Crystal & System & Functional & Remark & Electronic reaction energy ΔE_r [eV] & Gibbs free energy change at 200 °C for gaseous reactants and products each at 1 bar [eV] & Gibbs free energy change at 300 °C for gaseous reactants and products each at 1 bar [eV] & Gibbs free energy change at 400 °C for gaseous reactants and products each at 1 bar [eV] \\
\hline
reaction Sc(Me-amd)3(g) + 13/2 Si2Cl6(g) → ScSi(s) + 12 SiCl2(g) + 3 C2H2(g) + 6 HCN(g) + 15 HCl(g) & Me-amd: N,N'-dimethylacetamidinate & r2SCAN+rVV10//rev-vdW-DF2 & this method missed its lab check, putting depositions too far uphill & 55.70 & 31.50 & 27.12 & 22.75 \\
reaction 1/7 Mo5Si3(s) + SiH4(g) → 5/7 MoSi2(s) + 2 H2(g) & - & optB88-vdW//rev-vdW-DF2 & not checked against measurements & -0.55 & -1.04 & -1.13 & -1.22 \\